With optB88-vdW//rev-vdW-DF2, we obtain for the surface reaction CH2CH* → CH2* + CH* on θ-phase CuAl2(101) (Al/Cu termination) (remark: not checked against measurements) a reaction energy (each species adsorbed separately) of 0.64 eV.
With r²SCAN ΔSCF on r²SCAN+rVV10 geometries, we obtain for an N atom (bonded to 2 C and Ti) of intact adsorbed Ti(NMe2)4 on bare W(110) (coverage 0.88 per nm²) (remark: its lab check passed, but had no case like this; at best metastable, as a reacted form is lower; the hole is probably overscreened in this small cell; a charge-transfer final state, so the main line may lie higher) a core-level N 1s binding energy (from the Fermi level, calibrated to one measured line) of 397.92 eV.
Calculations on a Ni atom occupying a Ti lattice site (Ni_{Ti}) in anatase TiO2 (I41/amd) (spin-polarized, total moment 1 μB at charge state -1 and 2 μB at charge state -2) with HSE06 + one-dimensional multiphonon theory (remark: a lower electronic state was found; the host also self-traps holes; from an extrapolated curve; other routes probably dominate; such values missed their lab check badly, and real capture can be far faster) yield a direct multiphonon capture cross-section at 300 K (hole capture at charge -2) of 2.9e-17 cm², a direct multiphonon capture cross-section at 150 K (hole capture at charge -2) of 5.3e-17 cm², a direct multiphonon capture cross-section at 450 K (hole capture at charge -2) of 2.1e-17 cm², a direct multiphonon capture coefficient at 300 K (hole capture at charge -2) of 2.8e-10 cm³/s and an activation energy of the capture cross-section near 300 K (hole capture at charge -2) of -0.02 eV.
With TASK on r²SCAN geometries, we obtain for the F-43m InSb host with carbon incorporated at 6.25% of the antimony lattice positions (9.0×10²⁰ cm⁻³) (periodic dopant array, charge state q = 0, cell fixed to the undoped r2SCAN+rVV10 lattice, no SOC) (remark: the same calculation in HSE06 missed its lab check) a computed change in the band gap (undoped host with as many holes in jellium) of 0.007 eV, a rise of the absorption edge (undoped host with as many holes in jellium) of 0.629 eV, an optical effective mass (undoped host with as many holes in jellium) of 0.390 m_e and a unscreened plasma energy (undoped host with as many holes in jellium) of 1.79 eV.
With rev-vdW-DF2 on r²SCAN+rVV10 geometries, we obtain for the reaction Si-O + NH3 → Si-NH2 + H-O of one molecule with one Si-O bond in TiSi2O6 (amorphous) (single typical site, bond length 1.6 Å, target Si coordination: 4 O, leaving O coordination: 1 Si and 2 Ti, angles to the bond at O: 100°, 151°) (remark: barely checked against measurements; a learned potential made the glass; other bonds change too; probably about 0.2 eV too low, to judge by coupled cluster on molecules; the search is unsure in glasses with a metal; the attacked bond doesn't fully break; includes a lasting rearrangement of the glass) a transition-state energy (relative to the free gas and the empty glass) of 1.72 eV.
With HSE06, we obtain for defect complex of C_O and H near the interface of amorphous Al2O3 on amorphous In3GaZn2O8 (depth in a-In3GaZn2O8 = 2.3 Å, relative to interface 1) (remark: one site in one model; one charge is only metastable; the glass itself may hold the carrier; includes a wider rearrangement of the stack; its depth differs with its charge; this method missed its lab check) a transition level above valence band of amorphous In3GaZn2O8 (+1/0) of 2.75 eV.
Calculations on the reaction B-O + H2S → B-SH + H-O of one molecule with one B-O bond in BPSG with an atomic ratio B:P:Si = 3:2:14 (modeled as Si28B6P4O75) (attack on B in one BO3 unit, breaking a representative 1.35 Å bond to the O that bridges 1 B and 1 Si at 142°) with transition-state theory on r²SCAN+rVV10 (remark: not checked against measurements; the glass is a bond-switching model; may be several orders of magnitude too high; no tunnelling or back reaction) yield a log10 of the rate constant in s⁻¹ (once the molecule is beside the bond, 25 °C) of -20.2 and a log10 of the rate per bond in s⁻¹ (in equilibrium with the gas at 1 bar, 25 °C) of -26.6.
Calculations on gaseous VO2 (name: vanadium dioxide) with binary-encounter-Bethe (BEB) theory on G0W0 levels//ωB97X-D3(BJ) (remark: not checked against measurements) yield an electron-impact ionization rate coefficient (Maxwellian electrons, kT = 2 eV) of 1.9e-16 m³/s, an electron-impact ionization rate coefficient (Maxwellian electrons, kT = 3 eV) of 1.6e-15 m³/s, an electron-impact ionization rate coefficient (Maxwellian electrons, kT = 5 eV) of 1e-14 m³/s and an electron-impact ionization rate coefficient (Maxwellian electrons, kT = 10 eV) of 5e-14 m³/s.
With PBEsol (partly with r²SCAN force constants) + T-matrix and Boltzmann transport, we obtain for B on Hf's site in monoclinic HfO2 (P21/c) (charge +3, B relaxed off the site, like an interstitial beside a vacancy, no free-carrier scattering, 1e20 defects/cm³, averaged over directions) (remark: the same calculation in r2SCAN missed its lab check on dopants that give free carriers; the defect's scattering is probably a little low; the host's anharmonic force constants fit less well than usual) a lattice thermal conductivity at 300 K (with only the defect's force-constant change) of 8.83 W/(m K).
Calculations on Ca on Ga's site next to interstitial Ga in beta-Ga2O3 (C2/m) (charge 0, on the Ga site with 6 O at 1.94 to 2.07 Å, atom: O with 2 Ga at 1.79 to 1.86 Å and 1 Ca at 2.17 Å, 2.2 Å from the defect) with r²SCAN ΔSCF (remark: such values missed their lab check) yield a core-level O 1s binding-energy shift (relative to the same site in the perfect crystal) of -0.93 eV, a core-level O 1s binding-energy shift (relative to the mean over O's sites in the perfect crystal) of -1.15 eV, an initial-state part of the O 1s shift (relative to the same site in the perfect crystal) of -1.06 eV and a final-state (screening) part of the O 1s shift (relative to the same site in the perfect crystal) of 0.13 eV.
Calculations on the splitting of the Si–Si bond of the SiGe model cluster SiF3-Si(GeH3)3 in water with OH⁻ as the etching species (microsolvated by 3 extra waters, 1 mol/L etchant, associative route) with ωB97M-V/SMD//B3LYP-D4 (remark: this method missed its lab check; the change with temperature is unreliable) yield a Gibbs energy barrier at 80 °C (largest rise from the reactants or any minimum reached first) of 51.8 kJ/mol and a log10 of the Eyring rate per bond in s⁻¹ (80 °C, 1 mol/L of etchant) of 5.2.
With r²SCAN-D4//ωB97X-D3(BJ), we obtain for the reactant complex of the gas-phase oxidative addition Ru(Me-amd)2(CO) + Si2H6 → Ru(Me-amd)2(SiH3)2(CO) (singlet; Me-amd: N,N'-dimethylacetamidinate) (remark: not checked against measurements) an enthalpy at 298 K relative to the separated reactants of -111.4 kJ/mol.